DFT results

Within GGA-PBE, CsAlSiO₄ in P6₃ (remark: doubtful) is found to have a reciprocal of the direction-averaged inverse hole effective mass of 1.728 mₑ. Ba2ZrTiO6 in P4/mmm was studied in r²SCAN (remark: doubtful), where its reciprocal of the direction-averaged inverse hole effective mass equals 1.304 mₑ. Within rev-vdW-DF2, PbSn3O4 in Cm (at 2 GPa) is found to have a reciprocal of the direction-averaged inverse hole effective mass of 1.252 mₑ. HfSnSe₄ in I4̄ was studied in GGA-PBE, where its reciprocal of the direction-averaged inverse hole effective mass equals 0.903 mₑ. Within PBE+D3, K₂SeBr₆ (potassium hexabromoselenate) in Fm3̄m (-2% uniaxial deformation along [111]) (remark: doubtful) is found to have a reciprocal of the direction-averaged inverse hole effective mass of 1.035 mₑ. Within GGA-PBE, Pb2ZrTiO6 in P4/mmm is found to have a reciprocal of the direction-averaged inverse hole effective mass of 0.420 mₑ. cubic SrSnO3 in Pm-3m was studied in PBE+U (remark: doubtful), where its reciprocal of the direction-averaged inverse hole effective mass equals 1.008 mₑ. Hf₂ZrTiO₈ in Pmm2 (at 4.5 GPa) was studied in r²SCAN, where its reciprocal of the direction-averaged inverse hole effective mass equals 1.600 mₑ. elpasolite CLLC (+1.5% [001]/[110] shear strain) was studied in r²SCAN (remark: doubtful), where its reciprocal of the direction-averaged inverse hole effective mass equals 1.875 mₑ. Within GGA-PBEsol, BaPbZr₂O₆ in Pmm2 (remark: doubtful) is found to have a reciprocal of the direction-averaged inverse hole effective mass of 1.738 mₑ. Ta₃N₅ (tantalum(V) nitride) in Cmcm ((001) in-plane biaxial strain of -3%, no out-of-plane cell relaxation) was studied in GGA-PBEsol, where its reciprocal of the direction-averaged inverse hole effective mass equals 0.495 mₑ, its strain energy equals 49.49 meV/atom and its mean in-plane normal stress in the tension-positive convention equals -21.89 GPa. Within GGA-PBEsol, Sc₃In₃AlN₇ in Cm is found to have a reciprocal of the direction-averaged inverse hole effective mass of 0.725 mₑ. Ca2HfSnO6 in Amm2 was studied in WC (remark: doubtful), where its reciprocal of the direction-averaged inverse hole effective mass equals 1.598 mₑ. Within r²SCAN, Cd₃Be₃S₅Se in P3m1 is found to have a reciprocal of the direction-averaged inverse hole effective mass of 0.616 mₑ. Within PW91, BaPbTi₂O₆ in Pmm2 (+3% [001]/[010] shear strain) (remark: doubtful) is found to have a reciprocal of the direction-averaged inverse hole effective mass of 1.051 mₑ. RbAlSiO4 in P63 was studied in mBJ (remark: doubtful), where its reciprocal of the direction-averaged inverse hole effective mass equals 2.474 mₑ. anhydrite (CaSO4) in Cmcm was studied in AM05 (remark: doubtful), where its reciprocal of the direction-averaged inverse hole effective mass equals 3.602 mₑ. Mg₂SnGeO₆ in R3 was studied in DFT-LDA, where its reciprocal of the direction-averaged inverse hole effective mass equals 1.868 mₑ. δ-MgB₂H₈ (ε_biax = +1% in the (100) plane) was studied in DFT-LDA, where its reciprocal of the direction-averaged inverse hole effective mass equals 1.792 mₑ. Within PBEsol+U, TiSiO₄ (titanium orthosilicate) in P2 (-3.6% uniaxial deformation along [010]) (remark: doubtful) is found to have a reciprocal of the direction-averaged inverse hole effective mass of 2.198 mₑ. cubic SnTiO₃ in Pm3̄m was studied in RPBE, where its reciprocal of the direction-averaged inverse hole effective mass equals 0.349 mₑ. GeSiN₂O in P2₁ (ε_biax = -0.75% in the (100) plane) was studied in r²SCAN (remark: doubtful), where its reciprocal of the direction-averaged inverse hole effective mass equals 1.882 mₑ. Within r²SCAN+rVV10, Li₂MnF₆ (lithium hexafluoromanganate(IV)) in P4₂/mnm (ε_biax = -2.4% in the (001) plane) is found to have a reciprocal of the direction-averaged inverse hole effective mass of 5.471 mₑ and a maximum atom-resolved spin moment of 2.778 Bohr magnetons. Li₈GeO₆ in P6₃cm was studied in DFT-LDA, where its reciprocal of the direction-averaged inverse hole effective mass equals 2.216 mₑ.